| formula | system | method | remark | Zn 1s BE shift (initial state only) vs. mean Zn BE of the defect-free film [eV] | defect-induced initial-state shift in the Zn 1s binding energy of the same atom [eV] |
|---|---|---|---|---|---|
| amorphous oxide of Ga and Zn in the atomic ratio 1:1 | Zn atom (bonded to 4 O; 2.90 Å from the defect) at an O vacancy holding two H (charge +2; as one H on metal and a hydroxyl; the missing O was bonded to 2 Ga and 1 Zn; nearest metals Ga at 1.5 Å, Zn at 2.4 Å, Ga at 2.5 Å, Zn at 3.1 Å and Zn at 3.3 Å) | r²SCAN | not checked against measurements; a learned potential made the glass; without the cell's charged background, about 0.2 eV higher per unit of positive charge; with the core hole its sign may differ | 0.00 | 0.20 |
| amorphous In-Ga-Zn oxide (In:Ga:Zn = 10:1:1) | Zn atom (bonded to 4 O; 2.82 Å from the defect) at an O vacancy holding one H (charge -1; as H on metal; the missing O was bonded to 4 In; nearest metals In at 2.0 Å, In at 2.0 Å, In at 2.5 Å, In at 2.5 Å and Zn at 3.4 Å) | r²SCAN | not checked against measurements; a learned potential made the glass; it may ionize in a larger cell; metals trap two of the electrons, and in HSE06 such forms are almost never as stable as charge +1; without the cell's charged background, about 0.2 eV higher per unit of positive charge; with the core hole its sign may differ | -0.43 | -0.16 |
| amorphous oxide of Ga and Zn in the atomic ratio 1:2 | Zn atom (bonded to 4 O; 3.54 Å from the defect) at an O vacancy (charge +2; the missing O was bonded to 1 Ga and 2 Zn; nearest metals Zn at 2.0 Å, Ga at 2.0 Å, Zn at 2.2 Å, Ga at 3.2 Å and Zn at 3.2 Å) | r²SCAN | not checked against measurements; a learned potential made the glass; includes a lasting rearrangement of the glass; without the cell's charged background, about 0.2 eV higher per unit of positive charge; with the core hole its sign may differ | 0.12 | 0.14 |
| amorphous oxide of Ga and Zn in the atomic ratio 1:5 | Zn atom (bonded to 4 O; 3.75 Å from the defect) at an O vacancy holding one H (charge +1; as H on metal; the missing O was bonded to 1 Ga and 2 Zn; nearest metals Ga at 1.8 Å, Zn at 1.9 Å, Zn at 2.4 Å, Zn at 3.3 Å and Zn at 3.6 Å) | r²SCAN | not checked against measurements; a learned potential made the glass; without the cell's charged background, about 0.2 eV higher per unit of positive charge; with the core hole its sign may differ | 0.01 | 0.03 |
| amorphous In-Zn oxide (In:Zn = 1:2) | Zn atom (bonded to 4 O; 3.18 Å from the defect) at an O vacancy holding one H (charge -1; as H on metal; the missing O was bonded to 4 Zn; nearest metals Zn at 1.7 Å, Zn at 1.7 Å, Zn at 1.9 Å, Zn at 2.3 Å and Zn at 3.2 Å) | r²SCAN | not checked against measurements; a learned potential made the glass; it may ionize in a larger cell; metals trap two of the electrons, and in HSE06 such forms are almost never as stable as charge +1; without the cell's charged background, about 0.2 eV higher per unit of positive charge; with the core hole its sign may differ | 0.08 | 0.01 |
| a-InGaZnO (In:Ga:Zn = 1:4:1) | Zn atom (bonded to 4 O; 2.94 Å from the defect) at an O vacancy holding two H (charge 0; as two H on metals; the missing O was bonded to 1 In, 1 Ga and 1 Zn; nearest metals Zn at 2.1 Å, Ga at 2.2 Å, In at 2.6 Å, Ga at 2.8 Å and Zn at 3.1 Å) | r²SCAN | not checked against measurements; a learned potential made the glass; with the core hole its sign may differ | 0.19 | 0.17 |
| amorphous In-Zn oxide (In:Zn = 1:5) | Zn atom (bonded to 4 O; 3.72 Å from the defect) at an O vacancy (charge 0; the missing O was bonded to 1 In and 3 Zn; nearest metals Zn at 1.3 Å, Zn at 1.5 Å, Zn at 2.1 Å, In at 2.6 Å and In at 3.4 Å) | r²SCAN | not checked against measurements; a learned potential made the glass; includes a lasting rearrangement of the glass; with the core hole its sign may differ | 0.28 | 0.14 |
| a-InGaZnO (In:Ga:Zn = 2:1:3) | Zn atom (bonded to 4 O; 2.44 Å from the defect) at an O vacancy holding two H (charge +2; as one H on metal and a hydroxyl; the missing O was bonded to 4 In; nearest metals In at 2.2 Å, In at 2.2 Å, In at 2.5 Å, Zn at 3.0 Å and In at 3.1 Å) | r²SCAN | not checked against measurements; a learned potential made the glass; includes a lasting rearrangement of the glass; without the cell's charged background, about 0.2 eV higher per unit of positive charge; with the core hole its sign may differ | 0.02 | 0.15 |
| a-InGaZnO (In:Ga:Zn = 1:3:6) | Zn atom (bonded to 4 O; 3.96 Å from the defect) at an O vacancy holding two H (charge 0; as two H on metals; the missing O was bonded to 2 Ga and 1 Zn; nearest metals Ga at 1.8 Å, Ga at 1.9 Å, Zn at 2.5 Å, Ga at 2.6 Å and Zn at 3.2 Å) | r²SCAN | not checked against measurements; a learned potential made the glass; with the core hole its sign may differ | 0.22 | 0.05 |
| a-InGaZnO (In:Ga:Zn = 3:1:1) | Zn atom (bonded to 4 O; 2.69 Å from the defect) at an O vacancy holding one H (charge +1; as H on metal; the missing O was bonded to 2 In, 1 Ga and 1 Zn; nearest metals Ga at 1.8 Å, Zn at 2.3 Å, In at 2.6 Å, In at 2.9 Å and In at 3.1 Å) | r²SCAN | not checked against measurements; a learned potential made the glass; without the cell's charged background, about 0.2 eV higher per unit of positive charge; with the core hole its sign may differ | -0.35 | 0.15 |
| amorphous oxide of Ga and Zn in the atomic ratio 2:1 | Zn atom (bonded to 4 O; 3.61 Å from the defect) at an O vacancy (charge 0; the missing O was bonded to 2 Ga and 1 Zn; nearest metals Ga at 1.7 Å, Zn at 1.7 Å, Ga at 2.4 Å, Ga at 3.2 Å and Ga at 3.5 Å) | r²SCAN | not checked against measurements; a learned potential made the glass; with the core hole its sign may differ | -0.63 | -0.03 |
| amorphous oxide of In and Zn in the atomic ratio 1:1 | Zn atom (bonded to 4 O; 3.90 Å from the defect) at an O vacancy holding two H (charge 0; as two H on metals; the missing O was bonded to 3 In; nearest metals In at 1.9 Å, In at 2.3 Å, In at 2.4 Å, Zn at 3.2 Å and Zn at 3.3 Å) | r²SCAN | not checked against measurements; a learned potential made the glass; includes a lasting rearrangement of the glass; with the core hole its sign may differ | 0.09 | -0.35 |
| amorphous In-Ga-Zn oxide (In:Ga:Zn = 2:1:2) | Zn atom (bonded to 3 O and 2 H; to 4 O without the defect; 1.66 Å from the defect) at an O vacancy holding two H (charge 0; as two H on metals; the missing O was bonded to 2 In and 1 Zn; nearest metals Zn at 2.0 Å, In at 2.1 Å, Zn at 2.9 Å, In at 3.1 Å and Zn at 3.4 Å) | r²SCAN | not checked against measurements; a learned potential made the glass; includes a lasting rearrangement of the glass; with the core hole its sign may differ | 0.80 | 0.53 |
| amorphous oxide of In and Zn in the atomic ratio 2:1 | Zn atom (bonded to 4 O; 3.65 Å from the defect) (the higher in shift of 2 such) at an O vacancy (charge +2; the missing O was bonded to 1 In and 3 Zn; nearest metals Zn at 1.9 Å, Zn at 2.3 Å, Zn at 2.4 Å, In at 2.5 Å and In at 3.3 Å) | r²SCAN | not checked against measurements; a learned potential made the glass; without the cell's charged background, about 0.2 eV higher per unit of positive charge; with the core hole its sign may differ | 0.28 | 0.12 |
| a-InGaZnO (In:Ga:Zn = 5:1:6) | Zn atom (bonded to 3 O; to 4 O without the defect; 3.77 Å from the defect) at interstitial H (charge -1; as a hydroxyl; nearest metals Zn at 2.3 Å, In at 2.5 Å, Ga at 2.8 Å, In at 3.0 Å and Zn at 3.2 Å) | r²SCAN | not checked against measurements; a learned potential made the glass; it may ionize in a larger cell; metals trap two of the electrons, and in HSE06 such forms are almost never as stable as charge +1; includes a lasting rearrangement of the glass; without the cell's charged background, about 0.2 eV higher per unit of positive charge; with the core hole its sign may differ | 0.47 | 0.46 |
| a-InGaZnO (In:Ga:Zn = 1:1:4) | Zn atom (bonded to 4 O; 3.15 Å from the defect) at an O vacancy (charge 0; the missing O was bonded to 1 Ga and 2 Zn; nearest metals Ga at 1.5 Å, Zn at 1.7 Å, Zn at 2.2 Å, Zn at 3.1 Å and Zn at 3.2 Å) | r²SCAN | not checked against measurements; a learned potential made the glass; with the core hole its sign may differ | 0.18 | -0.01 |